Calculated properties

Within r²SCAN, PtIrO$_{4}$ [P2/m, #10] is found to have an absolute value of the spin moment μ$_{S}$ at the Ir site (SOC included) of 0.33 μB.
Within r²SCAN, Hf$_{3}$VGa$_{2}$N$_{2}$ [P3m1, #156] is found to have an absolute value of the spin moment μ$_{S}$ at the V site (SOC included) of 1.23 μB.
FrAuNpSe$_{3}$ [Cmcm, #63] was studied in r2SCAN+rVV10, where its absolute value of the spin moment μ$_{S}$ at the Np site (SOC included) equals 2.95 μB and its total spin magnetic moment with spin-orbit coupling equals 2.89 μB per formula unit.
Within r²SCAN, Eu$_{3}$ReO$_{6}$ [P2$_{1}$/c, #14] is found to have an absolute value of the spin moment μ$_{S}$ at the Re site (SOC included) of 1.06 μB and a total spin magnetic moment with spin-orbit coupling of 21.87 μB per formula unit.